Simulation summary

We ran SCAN on Cs₂KRbAg₂Sb₂ (space group Pm) (remark: doubtful: it includes the strain energy of another functional's geometry) and found that its energy of mixing ΔE_mix (reference states: CsRbAgSb and CsKAgSb, both in space group Ama2) is -0.350 meV/atom.